First-principles data

| Formula | Space group | System | Theory | Remark | Result |
|---|---|---|---|---|---|
| α-Al2O3 | R-3c | Ga on Al's site next to interstitial H, net spin 1 μB at charge -2 and 0 μB at charge -3, in a metastable form at charge -3 | DD-r2SCAN | the pair isn't bound at some charges; such values missed their lab check | emission bandwidth at 0 K for hole capture by a center of charge -3 0.79 eV |
| wurtzite aluminium nitride | - | Re atom occupying an Al lattice site, total spin moment of 5 μB in the -1 charge state and 4 μB in the -2 charge state, with a metastable structure in the -2 charge state | HISS | such values missed their lab check | emission bandwidth at 0 K for hole capture by a center of charge -2 0.45 eV |
| α-quartz SiO2 | P3221 | Al on Si's site next to interstitial F, net spin 1 μB at charge -1 and 0 μB at charge -2 | DFT-r2SCAN | it has rearranged away from the named sites; the pair isn't bound at some charges; such values missed their lab check | photoluminescence linewidth at 0 K for recombination of a conduction-band electron with the defect in charge state -1 0.83 eV; emission bandwidth at 0 K for hole capture by a center of charge -2 0.54 eV |
| rhombohedral LaAlO3 | R-3c | Bi on Al's site, net spin 0 μB at charge +2 and 1 μB at charge +1 | DFT-HSE06 | one charge is never the lowest (negative U); such values missed their lab check | photoluminescence linewidth at 0 K for recombination of a conduction-band electron with the defect in charge state +2 0.75 eV; emission bandwidth at 0 K for hole capture by a center of charge +1 0.65 eV |
| diamond cubic Si | Fd-3m | B on Si's site next to Pt on Si's site, net spin 0 μB at charge +1 and 1 μB at charge 0 | DFT-HSE06 | such values missed their lab check | photoluminescence linewidth at 0 K for recombination of a conduction-band electron with the defect in charge state +1 0.10 eV; emission bandwidth at 0 K for hole capture by a center of charge 0 0.09 eV |
| rutile SnO2 | P42/mnm | Re on Sn's site, net spin 0 μB at charge +3 and 1 μB at charge +2 | DFT-HSE06 | such values missed their lab check | photoluminescence linewidth at 0 K for recombination of a conduction-band electron with the defect in charge state +3 0.49 eV |
| hafnium zirconate | Pc, no. 7 | Fe atom occupying a Hf lattice site, M_tot = 5 μ_B at q = -1, M_tot = 4 μ_B at q = -2 | DFT-HSE06 | the host also self-traps holes; such values missed their lab check | emission bandwidth at 0 K for hole capture by a center of charge -2 0.55 eV |
| cubic gallium(III) arsenide | - | complex of a missing As atom and a Sn atom occupying a Ga lattice site, M_tot = 0 μ_B at q = +2, M_tot = 1 μ_B at q = +1 | HISS | one charge is never the lowest (negative U); such values missed their lab check | emission bandwidth at 0 K for hole capture by a center of charge +1 0.14 eV |
| α-gallium(III) nitride | - | complex of a H interstitial defect and an In atom occupying a Ga lattice site, total spin moment of 1 μB in the 0 charge state and 0 μB in the -1 charge state, with a metastable structure in the 0 charge state | DFT-HSE06 | one charge is never the lowest (negative U); the pair isn't bound at some charges; such values missed their lab check | emission bandwidth at 0 K for hole capture by a center of charge -1 0.42 eV |
| 4H-SiC | P63mc | O on C's site next to Sc on Si's site, on the hexagonal site of C and the quasi-cubic site of Si, net spin 1 μB at charge 0 and 0 μB at charge -1 | DFT-r2SCAN | such values missed their lab check | emission bandwidth at 0 K for hole capture by a center of charge -1 0.44 eV |
| monoclinic indium gallium zinc oxide | P2/m, no. 10 | complex of a missing In atom and an Al atom occupying a Zn lattice site, with an ordered cation distribution, In sublattice site surrounded by 6 O at 2.19 Å on average, net spin moment 1 μB when the charge is -1 and 0 μB when it is -2 | HISS | such values missed their lab check | photoluminescence linewidth at 0 K for recombination of a conduction-band electron with the defect in charge state -1 0.53 eV |
| monoclinic HfO2 | P21/c | Ta on Hf's site next to interstitial H, net spin 1 μB at charge -1 and 2 μB at charge -2, in a metastable form at charge -1 | HISS | the pair isn't bound at some charges; the host also self-traps holes; such values missed their lab check | emission bandwidth at 0 K for hole capture by a center of charge -2 0.55 eV |
| beta-trisilicon tetranitride | - | complex of a missing N atom and a Hf atom occupying a Si lattice site, N site, CN = 3 (Si), d_avg = 1.74 Å, M = 0 μB (q = -1), 1 μB (q = -2), metastable at q = -1 | HISS | such values missed their lab check | photoluminescence linewidth at 0 K for recombination of a conduction-band electron with the defect in charge state -1 0.50 eV; emission bandwidth at 0 K for hole capture by a center of charge -2 0.51 eV |
| B1 magnesia | - | missing O atom, M_tot = 1 μ_B at q = +1, M_tot = 0 μ_B at q = 0 | DFT-r2SCAN | such values missed their lab check | photoluminescence linewidth at 0 K for recombination of a conduction-band electron with the defect in charge state +1 0.67 eV; emission bandwidth at 0 K for hole capture by a center of charge 0 0.69 eV |
| zircon-type hafnium orthosilicate | - | Ge atom occupying a Hf lattice site, M_tot = 0 μ_B at q = 0, M_tot = 1 μ_B at q = -1 | DD-r2SCAN | one charge is never the lowest (negative U); such values missed their lab check | photoluminescence linewidth at 0 K for recombination of a conduction-band electron with the defect in charge state 0 0.70 eV; emission bandwidth at 0 K for hole capture by a center of charge -1 0.58 eV |
| cubic diamond (carbon) | - | substitutional Co impurity, M_tot = 0 μ_B at q = +1, M_tot = 1 μ_B at q = 0 | HISS | such values missed their lab check | photoluminescence linewidth at 0 K for recombination of a conduction-band electron with the defect in charge state +1 0.26 eV; emission bandwidth at 0 K for hole capture by a center of charge 0 0.28 eV |
| monoclinic zirconium oxide | - | N interstitial defect, M_tot = 0 μ_B at q = -1, M_tot = 1 μ_B at q = -2 | DD-r2SCAN | a lower electronic state was found; one charge is never the lowest (negative U); one vibration describes it poorly; the host also self-traps holes; such values missed their lab check | emission bandwidth at 0 K for hole capture by a center of charge -2 0.48 eV |
| rutile titania | P42/mnm, no. 136 | Ni atom occupying a Ti lattice site, M_tot = 1 μ_B at q = -1, M_tot = 2 μ_B at q = -2 | HISS | depends on the cell's size; such values missed their lab check | photoluminescence linewidth at 0 K for recombination of a conduction-band electron with the defect in charge state -1 0.65 eV |
| tetragonal germanium oxide | - | Ag atom occupying a Ge lattice site, total spin moment of 0 μB in the +1 charge state and 1 μB in the 0 charge state, with a metastable structure in the +1 charge state | DFT-r2SCAN | such values missed their lab check | photoluminescence linewidth at 0 K for recombination of a conduction-band electron with the defect in charge state +1 0.59 eV |
| 3C-gallium(III) phosphide | - | Ga self-interstitial, M_tot = 0 μ_B at q = +3, M_tot = 1 μ_B at q = +2 | DD-r2SCAN | such values missed their lab check | photoluminescence linewidth at 0 K for recombination of a conduction-band electron with the defect in charge state +3 0.15 eV |
| cubic yttrium(III) oxide | - | F atom occupying an O lattice site, total spin moment of 1 μB in the 0 charge state and 0 μB in the -1 charge state, with a metastable structure in the 0 charge state | DFT-HSE06 | it has rearranged away from the named sites; the host also self-traps holes; such values missed their lab check | emission bandwidth at 0 K for hole capture by a center of charge -1 0.47 eV |
| monoclinic gallia | - | Ti atom occupying a Ga lattice site, Ga site in a shell of 6 O, mean radius 2.00 Å, charge states +1 and 0 with net moments of 0 μB and 1 μB respectively | DD-r2SCAN | the host also self-traps holes; such values missed their lab check | emission bandwidth at 0 K for hole capture by a center of charge 0 0.60 eV |
| wurtzite zinc(II) oxide | P63mc, no. 186 | complex of a missing O atom and a Na atom occupying a Zn lattice site, M_tot = 1 μ_B at q = 0, M_tot = 0 μ_B at q = -1 | HISS | one charge is never the lowest (negative U); such values missed their lab check | emission bandwidth at 0 K for hole capture by a center of charge -1 0.43 eV |
| A-type lanthanum(III) oxide | - | Fe atom occupying a La lattice site, M_tot = 5 μ_B at q = 0, M_tot = 4 μ_B at q = -1 | DFT-HSE06 | one vibration describes it poorly; the host also self-traps holes; such values missed their lab check | emission bandwidth at 0 K for hole capture by a center of charge -1 0.39 eV |